{"formula": "Bi2O2F6", "sg": "P21/c", "xc": "DFT (r2SCAN)", "energy above hull [meV/atom]": 95, "cohesive energy [eV/atom]": 3.55, "density [g/cm³]": 6.18, "formation energy with spin-orbit coupling [eV/atom]": -1.884}